Within HSE06, Li₂MnBr₂Cl₂ (Pmm2) (m/n superlattice, m = 2, n = 2) is found to have a total magnetic moment per atom of 0.7 μB/atom.
Within PBEsol, CoIrAl₂ (P4/mmm) (m/n superlattice, m = 3, n = 3) is found to have a total magnetic moment per atom of 0.1 μB/atom.
paramontroseite VO2 (Pnma) was studied in vdW-DF-C09, where its total magnetic moment per atom equals 0.3 μB/atom.
Within LDA, full-Heusler MnCo₂Sn is found to have a total magnetic moment per atom of 1.3 μB/atom. Experimentally, MnCo2Sn (Fm-3m) has a saturation moment per atom of 1.27 μB.
Within r2SCAN, GdInO3 (P3m1) (1 + 1 superlattice) is found to have a total magnetic moment per atom of 1.4 μB/atom.
Cs₂NiRhS₄ (P2/c) (m/n superlattice, m = 2, n = 2) was studied in r2SCAN, where its total magnetic moment per atom equals 0.1 μB/atom.
Co₃Cu (Imm2) was studied in PBEsol, where its total magnetic moment per atom equals 1.2 μB/atom.
Ni₆CuAu (P2/m) (m/n superlattice, m = 1, n = 1) was studied in r2SCAN, where its total magnetic moment per atom equals 0.5 μB/atom.